Simulation summary

TiCu₂Se₃ (No. 12) / DFT (r2SCAN) / electron DOS effective mass 2.7 m_0 / effective density of states in the conduction band at 300 K 1.1e+20 cm^-3 / energy difference between the first and second conduction bands 0.33 eV / mh 0.66 m_0 / DOS effective mass m*_DOS (holes) 1.1 m_0 / Nv at 300 K 2.7e+19 cm^-3
Ti5VPt2 (P-4m2) / DFT (r2SCAN) / magnitude of the V spin magnetic moment with spin-orbit coupling 1.22 μ_B
Ga₄Sc₂Ba₆O₁₅ (No. 13) / r²SCAN+SOC / valence-band spin splitting Δv 0.00 meV / linear-in-k valence-band spin-splitting parameter 0.00 eV Å / conduction-band spin splitting 0.00 meV / k-linear conduction-band spin-splitting coefficient 0.00 eV Å
Cs₅PTe (No. 123) / r²SCAN+SOC / Eg (r2SCAN+SOC) 0.44 eV